| Crystal | System | Method | Remark | Result |
|---|---|---|---|---|
| hydroxylated α-cristobalite SiO$_2$(101) (single silanols, 4.9 OH/nm²) | reaction O-AlEt2* + H → O-AlEt(CH2CH2)* + H2 (hydrogen abstraction by a radical; following O-H* + AlEt3 → O-AlEt2* + C2H6; the grafted Al is bonded to one O and one OH of the surface), slab area 1.63 nm² per cell | transition-state theory on RPBE//r²SCAN+rVV10 | not checked against measurements | log10 of the reaction rate per free site (s⁻¹) from the gas phase at 1 Torr and 100 °C 4.7; log10 of the reaction rate per free site (s⁻¹) from the gas phase at 1 Torr and 200 °C 4.8; log10 of the reaction rate per free site (s⁻¹) from the gas phase at 1 Torr and 300 °C 4.8; log10 of the reaction rate per free site (s⁻¹) from the gas phase at 1 Torr and 400 °C 4.9 |
| chlorine-terminated Si(001)-2×1 surface with SB steps in the rebonded configuration | reaction Ge2H6(g) + Cl* → GeH3* + GeH3Cl(g) (exchange with a surface group; the two bonds swap partners) at a surface Si atom that is rebonded to a step, periodic surface cell, 4.73 nm² | transition-state theory on HSE06-D3(BJ)//r²SCAN+rVV10 | not checked against measurements | log10 of the reaction rate per free site in s⁻¹ from the gas at 1 Torr and 400 °C -12.3; log10 of the reaction rate per free site in s⁻¹ from the gas at 1 Torr and 600 °C -9.1; log10 of the reaction rate per free site in s⁻¹ from the gas at 1 Torr and 800 °C -7.0; log10 of the reaction rate per free site in s⁻¹ from the gas at 1 Torr and 1000 °C -5.6; log10 of the surface reaction rate constant in s⁻¹, starting from the adsorbed state, at 400 °C -4.2; log10 of the surface reaction rate constant in s⁻¹, starting from the adsorbed state, at 600 °C -0.5 |